First-principles data

Calculations on cubic Cr$_{4}$NbZr (F$\bar{4}$3m) with r²SCAN yield a number of electrons in occupied 4d states per Zr atom of 3.0, a band center ε_4d − E$_{F}$ of occupied Zr states of -2.09 eV, a number of electrons in occupied 4d states per Nb atom of 4.2, a band center ε_4d − E$_{F}$ of occupied Nb states of -2.08 eV, a number of electrons in occupied 3d states per Cr atom of 5.2 and a band center ε_3d − E$_{F}$ of occupied Cr states of -1.87 eV.
Calculations on orthorhombic Cu$_{2}$Ga$_{2}$LaPt (Cmmm) with r²SCAN yield a Re ε$_{r}$ at 633 nm wavelength of -5.6 and an ε″(633 nm) of 15.
Calculations on orthorhombic HgSeSn (Cmcm) with r2SCAN+rVV10 yield a Re ε$_{r}$ at 633 nm wavelength of 15 and an ε″(633 nm) of 23.
Calculations on triclinic FrGaSSe (P$\bar{1}$) with r2SCAN+rVV10 yield a calculated minimum direct energy gap of 3.14 eV, a calculated band gap with SOC of 3.07 eV and a calculated min. direct gap (incl. SOC) of 3.10 eV.
Calculations on tetragonal AgAl$_{4}$Ca$_{2}$Cu$_{3}$ (P$\bar{4}$m2) with r²SCAN yield an average Bader charge of Ca of 1.38 e, an average Bader charge of Cu of -1.77 e, an average Bader charge of Ag of -1.45 e and an average Bader charge of Al of 1.00 e.
Calculations on hexagonal ordered Ti$_{5}$Ge$_{1.5}$Si$_{1.5}$ (P$\bar{6}$2m) with r²SCAN yield an average volume per atom of 16 Å³ per atom.
Calculations on orthorhombic IrNi$_{14}$Ru (Amm2) with r²SCAN yield a local magnetic moment on Ru of 0.75 μB and a local magnetic moment on Ir of 0.39 μB.
With r2SCAN shifted to the HSE06 gap, we obtain for monoclinic K$_{2}$O$_{3}$Se$_{2}$Ti$_{2}$ (C2/m) a calculated optical absorption onset relative to E$_{g}$ of 0.15 eV, a threshold energy for direct absorption of 10 per micrometer of 3.31 eV, an optical absorption coefficient for vertical transitions at a wavelength of 589 nm of 0.00 per μm and a photovoltaic efficiency limit of a 0.5 μm film from direct optical transitions of 10.6 %.